{"compound": "triclinic C14H18N2OS", "space_group": "No. 2", "method": "r2SCAN+rVV10", "shortest H–N distance [Å]": 1.02, "shortest C–H distance [Å]": 1.08, "shortest C–O distance [Å]": 1.23, "shortest C–N distance [Å]": 1.34, "smallest carbon–carbon separation d_min [Å]": 1.39, "shortest C–S distance [Å]": 1.68}
{"compound": "tetragonal Pd6AgAu", "space_group": "No. 123", "method": "DFT (r2SCAN)", "shortest Pd–Ag distance [Å]": 2.79, "shortest Pd–Au distance [Å]": 2.79, "smallest palladium–palladium separation d_min [Å]": 2.79}
{"compound": "YZnCl5", "space_group": "C2/c", "method": "r2SCAN+rVV10", "shortest Zn–Cl distance [Å]": 2.28, "shortest Y–Cl distance [Å]": 2.63}
{"compound": "rhombohedral perovskite LaMnO3", "method": "r2SCAN+U", "shortest Mn–O distance [Å]": 2.00, "shortest La–O distance [Å]": 2.43}
{"compound": "tetragonal Ca6MgAl", "space_group": "No. 139", "method": "DFT (r2SCAN)", "shortest Ca–Al distance [Å]": 3.32, "shortest Ca–Mg distance [Å]": 3.32, "smallest calcium–calcium separation d_min [Å]": 3.82}
{"compound": "orthorhombic Eu(SO4)F", "space_group": "No. 62", "method": "DFT (r2SCAN)", "shortest S–O distance [Å]": 1.45, "shortest Eu–F distance [Å]": 2.24}
{"compound": "triclinic NpMoO4(OH)2", "space_group": "No. 2", "method": "r2SCAN+U", "shortest O–H distance [Å]": 0.97, "shortest Mo–O distance [Å]": 1.83, "shortest Np–O distance [Å]": 1.93}
{"compound": "cubic CsPaSe3", "space_group": "No. 221", "method": "r2SCAN+rVV10", "shortest Pa–Se distance [Å]": 2.75, "shortest Cs–Se distance [Å]": 3.89}